r2SCAN on HSE06 geometries run on diamond-cubic germanium, Co_i, at the measured lattice, charge +1, spin 1, about Td symmetry, nucleus: Co with 10 Ge at 2.52 to 2.85 Å, part of the defect and with the most spin (remark: not checked against measurements) finished: ⁵⁹Co nuclear quadrupole coupling constant = 0.00 MHz